compound, symmetry, system, functional, remark, result
TaCu3S2Te2, Cmm2, -, DFT-r2SCAN, without LO-TO splitting, highest Γ-point phonon frequency 409 1/cm
In4N3Sb, P3m1, on the lattice of In4N3As, AM05, -, "near-Fermi-level density of states (DOS, window half-width ≈ 0.2 eV) 0.233 states/eV per atom"
ScGaN2, Cm, +1% uniaxial strain along [010], DFT-r2SCAN, -, frequency of the lowest Γ-point optical mode (negative values denote imaginary frequencies) 135.7 1/cm
MgHg2Te3, P3m1, -, DFT-r2SCAN, -, frequency of the lowest Γ-point optical mode (negative values denote imaginary frequencies) 18.82 1/cm; lattice thermal conductivity perpendicular to the c axis at 300 K 1.632 W/m·K
ZrCs2Br3Cl3, P1, -, DFT-r2SCAN, -, static relative permittivity 7.5
RbFrSe3S, Cm, -, DFT-PBEsol, -, volume per atom 32.5 Å³/atom
Na3InI2Cl4, P-1, +3% biaxial strain in the (001) plane, PET-OMAD-S+D3(BJ) (machine-learned potential), -, strain-induced change in total energy 4.540 meV atom⁻¹; average in-plane stress (σ_xx + σ_yy)/2 (tensile > 0) 0.889 GPa
MgCaSrTeO6, Cm, -, MACE-MPA-0+D3(BJ) (machine-learned potential), -, ΔE_f -2.59 eV per atom
ThCr2Si2-type Zn2BaP2, -, -, rSCAN, doubtful: it includes the strain energy of another functional's geometry, ΔE_f -0.80 eV per atom
Ga7PAs5Sb, R3m, -, PET-OMat-S (machine-learned potential), -, frequency of the lowest Γ-point optical mode (negative values denote imaginary frequencies) 31.15 1/cm; directionally averaged lattice thermal conductivity κ_L at 300 K 15.08 W/m·K; lattice thermal conductivity perpendicular to the c axis at 300 K 17.14 W/m·K; c-axis phonon thermal conductivity κ_ph at T = 300 K 10.98 W/m·K; average κ_L at 300 K (isotopically pure) 15.32 W/m·K
TiRhCo2, I4/mmm, at 4.5 GPa, MACE-MPA-0 (machine-learned potential), -, volume per atom 12.4 Å³/atom
MoRe8, I4/mmm, -, DFT-r2SCAN, without LO-TO splitting, highest Γ-point phonon frequency 212 1/cm
Ga2Co2LaB, P4/mmm, -, DFT-r2SCAN, -, frequency of the lowest Γ-point optical mode (negative values denote imaginary frequencies) 113.6 1/cm
Al3AgLi2Te6, P31m, -, DFT-HSE06, -, ΔE_f -0.60 eV per atom
rhodium aluminide, P4/mmm, -, DFT-r2SCAN, -, basal-plane resistivity scaling figure of merit (ρ_0λ) 17.29 10⁻¹⁶ Ω m²; ρλ along the c-axis 17.17 10⁻¹⁶ Ω m²
BaAuNaTeSe, P2, -0.8% uniaxial strain along [010], AM05, -, theoretical band-gap energy 2.09 eV